Calculated properties

- LaY<sub>5</sub>C<sub>3</sub>Se<sub>3</sub> (Cm, monoclinic): GGA-PBEsol bulk modulus B 100 GPa
- Li<sub>2</sub>HgBr<sub>4</sub> (I-4, tetragonal): PBEsol0 computed E<sub>g</sub> 4.37 eV
- W<sub>6</sub>IrAl (Pm-3, cubic), Hg-on-Al substitution, 1 out of 4: DFT-LDA (remark: doubtful: it includes the strain energy of another functional's geometry) substitutional energy 2.48 eV
- In2Ga5Sb7 (P1): revM06 computed maximum gap around the Fermi energy 1.910 eV, computed ε(lowest unoccupied) − ε(highest occupied) 1.910 eV
- MgRhF<sub>6</sub> (R-3, rhombohedral), Bi-on-Rh substitution, 1 out of 4: r2SCAN+D3(BJ) (remark: doubtful: the cell isn't fully relaxed) total spin moment m<sub>s</sub> of the cell 4 μB, maximum spin magnetic moment on a single atom 0.640 μB
- W<sub>3</sub>FeB<sub>3</sub> (Cmcm, orthorhombic), vanadium-on-W substitution (15-fold site), 1 out of 18: r²SCAN DOS near E<sub>F</sub> (about ±0.4 eV) 0.500 states/eV per atom
- Cr<sub>3</sub>OsS<sub>4</sub> (P-1, triclinic): GGA-PBEsol transverse acoustic velocity v<sub>T</sub> in polycrystalline form 3.506 km/s, Debye temperature Θ<sub>D</sub> from the average sound velocity 489.5 K
- Al2AsN (Cm): GGA-PBEsol ΔH<sub>f</sub> -0.78 eV per atom
- Ag4CdGe2S7 (Cc), Cl substituting for S (site 6 of 7), 1 in 14: GGA-PBEsol (remark: doubtful: the moment doesn't fit the electron count, so bands are partly filled on this k-mesh) total spin moment m<sub>s</sub> of the cell 0.889 μB, maximum spin magnetic moment on a single atom 0.163 μB
- Ba<sub>2</sub>Sr<sub>3</sub>SnS<sub>6</sub> (C2, monoclinic): HSE computed E<sub>g</sub> 2.78 eV
- Y<sub>2</sub>IrNi<sub>3</sub> (R-3m, rhombohedral), neutral Ni monovacancy, pure-element reservoirs, 24-atom supercell: HSE (remark: doubtful: it includes the strain energy of another functional's geometry) formation enthalpy 1.91 eV
- Hf<sub>3</sub>Zr<sub>2</sub>CN<sub>4</sub> (R3m, rhombohedral), neutral Zr monovacancy (site 1 of 2), 30-atom supercell: r²SCAN avg. 1NN radial relaxation around the defect (+ outward, − inward) 0.069 Å, largest displacement magnitude among host-lattice atoms 0.088 Å
- CsRhSe<sub>2</sub> (P-3m1, trigonal), neutral native Rh interstitial, 36-atom supercell: HSEsol computed maximum gap around the Fermi energy 1.038 eV, computed ε(lowest unoccupied) − ε(highest occupied) 1.038 eV, total spin moment m<sub>s</sub> of the cell 1 μB, maximum spin magnetic moment on a single atom 0.599 μB
- MgPb<sub>3</sub>S<sub>4</sub>(11-20) (R-3m, rhombohedral), d<sub>slab</sub> = 8.1 Å: HISS IP 5.51 eV
- ordered In<sub>0.75</sub>Ga<sub>0.25</sub>Se (P-6m2, hexagonal), P-on-Se substitution (site 1 of 4), 1 out of 24: r2SCAN+D3(BJ) computed maximum gap around the Fermi energy 0.593 eV, computed ε(lowest unoccupied) − ε(highest occupied) 0.000 eV
- Mg<sub>6</sub>PtGa<sub>2</sub> (P31m, trigonal): r²SCAN DOS near E<sub>F</sub> (about ±0.4 eV) 0.331 states/eV per atom